{"formula": "the gas-phase ligand exchange TaH2(CH3)Cl2 + BH3 → TaH3Cl2 + BH2CH3", "xc": "ωB97X-D3(BJ)", "length of the reacting Ta–C bond in the first reactant [Å]": 2.12, "Mayer bond order (MBO) of the reactive Ta–C bond in the first reactant": 1.11, "Hirshfeld atomic charge on tantalum in reactant 1 [e]": 0.59, "second reactant's reacting B–H bond length [Å]": 1.20, "Mayer bond index for the B-H bond that reacts in the second reactant": 0.98, "net atomic charge of B in the second reactant from Hirshfeld analysis [e]": 0.18}